Computed values

Q: What does PET-OMAD-S (machine-learned potential) give for Cd4SeTe3 (Pm) (-1.5% biaxial strain in the (001) plane, other dimensions held) (remark: without LO-TO splitting)?
A: The highest phonon wavenumber at q = 0 (without LO–TO splitting) is 185 cm⁻¹.

Q: What does PBE0 give for KNaAg2C4N4 (P2/m) (at 4 GPa)?
A: The calculated smallest direct gap is 4.774 eV.

Task: estimate the r²SCAN result for Ag1 Cl6 Na1 Sr2 (R3, no. 146) (remark: doubtful).
Answer: harmonic average of the effective mass of holes over crystal directions 5.489 mₑ

Task: estimate the r²SCAN result for Cd1 Hg2 Te4 Zn1 (P-4m2, no. 115) (ε_biax = -2% in the (110) plane).
Answer: lowest optical phonon frequency at Γ (imaginary shown as negative) 21.16 cm⁻¹

Task: estimate the r²SCAN result for ZrPt2Cu (I4/mmm) (on the lattice of TiPt2Cu).
Answer: mean density of states in a window of roughly ±0.2 eV centred on EF 0.336 states/eV per atom, Fermi velocity averaged over the Fermi surface 6.181 10⁵ m/s, unscreened plasma energy averaged over polarisation directions 5.193 eV, ab-plane unscreened plasma frequency 4.302 eV, c-axis Drude plasma frequency 6.625 eV and directionally averaged resistivity–mean free path product 12.86 10⁻¹⁶ Ω m²

Q: What does r²SCAN give for Al1 Ga3 P4 (Pm, no. 6)?
A: The V/N is 20.3 A^3/atom.

Q: What does MACE-MPA-0 (machine-learned potential) give for C2 Sc2 W1 (C2/c, no. 15)?
A: The V/N is 13.7 A^3/atom.

Task: estimate the r²SCAN result for Co2 Ta3 W1 (Fmm2, no. 42).
Answer: maximum distance from W to its first-shell neighbors 3.226 Å

Task: estimate the WC result for Co1 Ga3 La1 (I4mm, no. 107) (remark: doubtful: it includes the strain energy of another functional's geometry).
Answer: E_form -0.52 eV per atom

Task: estimate the PET-OMAD-S (machine-learned potential) result for Cs2 H4 Pd1 (P4₂/mnm, no. 136) (uniaxial [001] strain of +2.4%).
Answer: V/N 23.5 A^3/atom

Task: estimate the HSE06 result for Ge4 S1 Se1 Te2 (R-3m, no. 166).
Answer: calculated smallest direct gap 0.524 eV

Q: What does r²SCAN give for Ga2 La1 Pd1 Si1 (Imm2, no. 44)?
A: The V/N is 19.0 A^3/atom.

Task: estimate the PBE0-1/3 result for Y2ScInN4 (Pmm2) (-2.4% uniaxial strain along [001]).
Answer: calculated band gap 3.17 eV

Task: estimate the vdW-DF2 result for Hf4ZrTiN4 (P2/m).
Answer: V/N 14.4 A^3/atom

Task: estimate the r²SCAN+D3(BJ)-ATM result for Mg1 O1 Sr1 Te1 (P6₃mc, no. 186).
Answer: harmonic average of the effective mass of holes over crystal directions 0.499 mₑ

Q: What does r²SCAN give for Ca1 Ru2 S6 (P-31m, no. 162)?
A: The V/N is 18.3 A^3/atom.

Task: estimate the r²SCAN result for Al1 As1 Ga1 In2 P3 (Cm, no. 8) (ε_biax = +0.5% in the (010) plane).
Answer: V/N 23.7 A^3/atom

Q: What does HISS give for Ca2 Ni1 Ru1 Zn1 (Cm, no. 8) (remark: doubtful)?
A: The V/N is 21.3 A^3/atom.

Task: estimate the r²SCAN+rVV10 result for Ag1 H1 Se1 (Aem2, no. 39) (ε_biax = +2% in the (100) plane).
Answer: strain-induced change in total energy 1.365 meV atom⁻¹ and ⟨σ∥⟩ (tension positive) 0.511 GPa

Q: What does r²SCAN give for Ba1 Co1 Cu2 O4 (P4/mmm, no. 123)?
A: The E_form is -1.38 eV per atom.

Q: What does r²SCAN give for Ba1 Rh2 Sn1 (R-3m, no. 166) (uniaxial [0001] strain of -0.75%)?
A: The mean density of states in a window of roughly ±0.2 eV centred on EF is 0.668 states/eV per atom, the Fermi velocity averaged over the Fermi surface is 4.565 10⁵ m/s, the strain-induced change in total energy is 0.411 meV atom⁻¹ and the σ (uniaxial, tension positive) is -0.639 GPa.

Task: estimate the LAK result for B1 C1 Rb1 (P6₃/mmc, no. 194).
Answer: E_form 0.38 eV per atom

Task: estimate the OFR2 result for CuAlSi2O6 (R32).
Answer: effective mass of electrons 0.35 mₑ

Task: estimate the PBEsol result for In1 Ni2 Sn1 (P4/mmm, no. 123) (in the PdNi₂Sn lattice).
Answer: directionally averaged resistivity–mean free path product 9.456 10⁻¹⁶ Ω m², bulk resistivity × MFP, basal plane 9.538 10⁻¹⁶ Ω m² and product of resistivity and electron mean free path along the c direction 9.297 10⁻¹⁶ Ω m²

Task: estimate the HSE06 result for Ge1 Sb1 Zr1 (P4/nmm, no. 129) (uniaxial [001] strain of +1%).
Answer: calculated band gap 0.00 eV

Q: What does optB88-vdW give for KAgCu2Br4 (I222)?
A: The effective mass of electrons is 0.47 mₑ.

Task: estimate the MS0 result for Cu1 In1 S4 Si1 (I-4, no. 82) (remark: doubtful).
Answer: harmonic average of the effective mass of holes over crystal directions 1.420 mₑ

Q: What does HSE06 give for As1 Ba1 O6 Sr1 Y1 (F-43m, no. 216)?
A: The calculated smallest direct gap is 5.742 eV.

Q: What does rev-vdW-DF2 give for Fe7 N2 Zn1 (I4/mmm, no. 139)?
A: The mean density of states in a window of roughly ±0.2 eV centred on EF is 0.903 states/eV per atom, the spin polarisation of the electronic states near the Fermi level is -50.73 % and the largest local spin magnetic moment μ_spin is 2.789 μB.

Q: What does LDA give for Cd3 Hg2 Mg1 S3 Te3 (P31m, no. 157)?
A: The V/N is 28.1 A^3/atom.

Q: What does PBEsol give for C1 Nb2 O3 Zr2 (Cmmm, no. 65)?
A: The E_form is -1.74 eV per atom.

Task: estimate the r²SCAN result for Cd1 Hf4 Rh1 (P4/mmm, no. 123) (in the Hf₄RhIn lattice).
Answer: mean density of states in a window of roughly ±0.2 eV centred on EF 0.618 states/eV per atom, unscreened plasma energy averaged over polarisation directions 3.739 eV, ab-plane unscreened plasma frequency 4.269 eV, c-axis Drude plasma frequency 2.342 eV, directionally averaged resistivity–mean free path product 15.42 10⁻¹⁶ Ω m² and bulk resistivity × MFP, basal plane 12.14 10⁻¹⁶ Ω m²